DFT results

* CrI3 (space group P3112), sheet, 1 layer: PBE+D3(BJ) mean distance to the nearest neighbour 2.715 Å, height between the outermost atoms 3.127 Å, lattice constant a 6.835 Å
* (110)-oriented chalcopyrite copper aluminum disulfide surface, film thickness 3.8 Å: GGA-PBE ionization potential 5.92 eV
* hafnium oxide (HfO2) (space group #29), (010) face, film thickness 5.1 Å: GGA-PBE mean distance to the nearest neighbour 2.000 Å, distance between the film's outermost nuclei 4.195 Å, shortest distance between two atoms 1.955 Å
* (100)-oriented LaCu2Sn2 surface (space group #129), film thickness 4.5 Å: LDA (remark: doubtful) density of states within about 0.2 eV of the Fermi level 0.363 states/eV per atom
* Ge2Sc2Se5 (space group #164), nanosheet, 1-layer: HSE ionization potential 6.09 eV
* Pt2Ga3 (space group #164), Ni substituting for Pt (Ni(Pt)), on 1 of 12 sublattice sites: GGA-PBEsol lattice constant a 4.213 Å, lattice constant c 5.222 Å, mean distance from the doped site to its 11 nearest neighbours 2.634 Å, change in volume per atom -1.270 %
* In2TeSe, nanosheet: PBE+D3(BJ) electron affinity 3.82 eV
* 1T-platinum diselenide, nanosheet, 1-layer: rev-vdW-DF2 cleavage energy 0.43 J/m2
* K3SbS4 (space group I-43m), (001) surface, 7.7 Å film: PW91 (remark: doubtful: it includes the strain energy of another functional's geometry) surface energy 0.27 J/m2
* zinc-blende copper(I) chloride (space group #216): GGA-PBEsol lattice constant a 5.292 Å, density 4.438 g/cm³, mean distance to the nearest neighbour 2.291 Å, shortest distance between two atoms 2.291 Å [experiment: a = 5.42 Å (ZnS type), density 4.14 g/cm³ (γ, zincblende)]
* (110)-oriented WCuAl4 surface (space group #67), film thickness 6.7 Å: r2SCAN+SOC density of states within about 0.2 eV of the Fermi level 0.559 states/eV per atom
* tungsten mononitride (WN) (space group #186): GGA-PBEsol lattice constant a 2.887 Å, lattice constant c 6.409 Å, density 14.20 g/cm³, mean distance to the nearest neighbour 1.989 Å, shortest distance between two atoms 1.989 Å [experiment: WN (phase not stated): density 15940 kg/m³]